DFT results

formula  symmetry  method  result
rhombohedral CaY3Au4 intermetallic  R-3m  DFT-r2SCAN  width of hyperbolic range 0.00 eV; mean interband ε2 from 800 to 2500 nm 26
monoclinic cobalt vanadium sulfide (CoV2S4)  C2/m  r²SCAN + SOC  magnetic anisotropy constant 0.47 MJ/m³; magnetic anisotropy energy 0.11 meV per magnetic atom; spin magnetisation 0.10 T
triclinic Mn3Se2S2  P-1  DFT-r2SCAN  elastic constant (C44) 28.2 GPa; elastic constant (C55) 24.5 GPa; elastic constant (C66) 30.0 GPa; elastic constant (C14) -4.3 GPa; elastic constant (C15) 13.7 GPa; elastic constant (C16) -13.5 GPa
tetragonal lanthanum yttrium indium carbide (LaY2InC)  P4/mmm  DFT-r2SCAN  plasma frequency 0.80 eV; rms Fermi velocity 1.85 ×10⁵ m/s; resistivity times mean free path 153 ×10⁻¹⁶ Ω m²; lowest plasma frequency 0.77 eV; highest plasma frequency 0.86 eV; resistivity times mean free path along best axis 134 ×10⁻¹⁶ Ω m²
trigonal Pb3Zn3PoO6(PO4)2  P321  DFT-r2SCAN  mean Bader charge (Pb) 1.51 e; mean Bader charge (Zn) 1.38 e; mean Bader charge (P) 3.85 e; mean Bader charge (Po) 3.01 e; mean Bader charge (O) -1.38 e
hexagonal strontium silver antimonide (SrAgSb)  P-62m  r²SCAN+rVV10  states at the Fermi level per eV per atom of its element (Sr 4d) 0.002; states at the Fermi level per eV per atom of its element (Ag 4d) 0.001; states at the Fermi level per eV per atom of its element (Sb 5s) 0.00; states at the Fermi level per eV per atom of its element (Sb 5p) 0.006
rhombohedral scandium chromium vanadium oxide (Sc2CrVO6)  R3  r²SCAN+U  volume 11 Å³ per atom
orthorhombic ordered Hg0.5Zn0.5Te  Pna2_1  r²SCAN+rVV10  electrons per atom (filled shells, Te 5p) 4.9; band centre from the valence band top (filled shells, Te 5p) -2.49 eV